According to HSE, the (110) surface of FeCo2Pt5Ni2 in P4/mmm (5.7 Å film) (remark: doubtful: the cells may be in different spin or electronic states, so their differences needn't come from the stated change) has a density of states within about 0.2 eV of the Fermi level of 0.347 states/eV per atom, a spin polarisation near the Fermi level of -47.63 % and a largest spin moment on one atom of 3.628 μB.

At the GGA-PBEsol level, a (11-20)-oriented NiRu surface in P3m1 (6.6 Å thick) shows a density of states within about 0.2 eV of the Fermi level of 1.742 states/eV per atom.

At the GGA-PBEsol level, a (110)-oriented film of AgAuInY (~10 Å thick, outermost Ag replaced by Cd) shows a density of states within about 0.2 eV of the Fermi level of 0.540 states/eV per atom.

According to LDA, a (110)-oriented InNiY$_2$ surface in P4/mmm (12.0 Å thick) has a density of states within about 0.2 eV of the Fermi level of 0.721 states/eV per atom.

According to HSE, a (100)-oriented GeInMg$_2$Sr surface in I4mm (4.5 Å thick) has a density of states within about 0.2 eV of the Fermi level of 0.454 states/eV per atom.

At the optB88-vdW level, a (110)-oriented BiCaCu surface in F-43m (9.3 Å thick) shows a density of states within about 0.2 eV of the Fermi level of 0.127 states/eV per atom.

At the BLYP level, ScZn$_2$Zr in P4/mmm shows a density of states within about 0.2 eV of the Fermi level of 0.926 states/eV per atom and a mean Fermi velocity of 2.133 10⁵ m/s.

According to r²SCAN, a (110)-oriented Bi$_3$Ca$_2$ surface in C2/m (12.0 Å thick) has a density of states within about 0.2 eV of the Fermi level of 0.457 states/eV per atom.

According to HSE, a (100)-oriented film of FeNi$_8$Pt$_2$ (~12 Å thick, indexed on the ordered crystal's axes, outermost Pt replaced by Pd) has a density of states within about 0.2 eV of the Fermi level of 0.246 states/eV per atom, a spin polarisation near the Fermi level of -9.86 % and a largest spin moment on one atom of 3.435 μB.

At the r²SCAN level, a (001)-oriented MoN$_7$Ti$_4$Zr$_2$ surface in C2/m (13.5 Å thick) shows a density of states within about 0.2 eV of the Fermi level of 0.500 states/eV per atom.

At the GGA-PBEsol level, Co$_2$LaRu in R3m shows a density of states within about 0.2 eV of the Fermi level of 0.934 states/eV per atom, a mean Fermi velocity of 2.568 10⁵ m/s, a spin polarisation near the Fermi level of -33.68 %, a shear modulus (Hill average) of 44.81 GPa, a Young's modulus (Hill average) of 118.6 GPa and an elastic constant C11 of 252.4 GPa.

At the LDA level, a (10-11)-oriented AgAu$_2$Sn$_4$ surface in R-3m (7.8 Å thick) shows a density of states within about 0.2 eV of the Fermi level of 0.357 states/eV per atom.